| Formula | Symmetry | System | Method | Remark | Result |
|---|---|---|---|---|---|
| K2Sb2SeTe3 | P1 | neutral Se-on-Sb antisite (site 1 of 2), 32-atom cell | r2SCAN meta-GGA | - | mean outward NN displacement Δr around the defect 0.058 Å; max. displacement of host atoms 0.554 Å |
| WTiO4 | I-4m2 | F substituting for O (next to 2 Ti and 1 W), 5% F | DFT (PBEsol) | doubtful: the cell isn't fully relaxed | D(E) averaged from about 0.4 eV below to about 0.4 eV above EF 0.260 states/eV per atom |
| δ-AuSn | P63/mmc | Y substituting for Sn, 6.25% Y | mBEEF | - | D(E) averaged from about 0.4 eV below to about 0.4 eV above EF 0.345 states/eV per atom |
| tetragonal V5W4Cr | P4/mmm | - | HSE12s | - | D(E) averaged from about 0.2 eV below to about 0.2 eV above EF 0.763 states/eV per atom |
| orthorhombic HfPtGe | Pnma | Si_Ge, 1 in 8 | r2SCAN meta-GGA | - | substitutional energy -0.6 eV |
| tetragonal Co4NiSi10 | I4/mmm | Ir_Co (site 2 of 2), 12.5% Ir | DFT-LDA | - | D(E) averaged from about 0.4 eV below to about 0.4 eV above EF 0.282 states/eV per atom |
| Hf7TiMo6 | Pm | - | r2SCAN meta-GGA | - | ρ_calc 12.01 g/cm^3; avg. NN distance rNN 2.777 Å; unit-cell parameter a 7.563 Å; b 4.594 Å; lattice constant c 7.963 Å; ∠(a, c) of the conventional cell 110.5 ° |
| triclinic BeCdSn4Zn2Te8 | P-1 | - | r2SCAN meta-GGA | doubtful: it includes the strain energy of another functional's geometry | enthalpy of formation -0.2 eV/atom |